DFT results

The band of the C-C stretch of CH2 bonded to two C (mixed with the skeletal bend at CH2 bonded to two C; C-C stretch of CH2 bonded to C and N; one mode per cell) at the reacting site after the step O-H* + SiMe3(NC4H8) → O-SiMe2(NC4H8)* + CH4 on α-cristobalite SiO<sub>2</sub>(101) surface with 4.9 single silanol groups per nm² (simulation cell of 1.6 nm²) was studied in PBEsol (remark: the product may have lower forms), where its average bond length for the stretching mode equals 1.544 Å.
The band of the O-H stretch of weakly hydrogen-bonded OH bonded to two Al (the higher in wavenumber of 2 such; one mode per cell) at the reacting site before the step O-SiMe3* + ZnEt2 → O-ZnEt* + SiMe3Et (earlier: SiMe3(NMe2) binds at O-H and loses NMe2 as HNMe2) on (0001)-oriented α-Al<sub>2</sub>O<sub>3</sub> with a hydroxylated surface (15.3 bridging OH sites/nm²) (simulation cell of 1.4 nm²) was studied in rev-vdW-DF2, where its average bond length for the stretching mode equals 0.966 Å.